| compound | symmetry | theory | maximum PM-phase persistent d-shell moment [μ_B] | max. instantaneous d moment [μ_B] | m*/m<sub>band</sub> |
|---|---|---|---|---|---|
| FeSn<sub>2</sub> | I4/mcm | PBEsol+DMFT | 1.172 | 2.002 | 3.110 |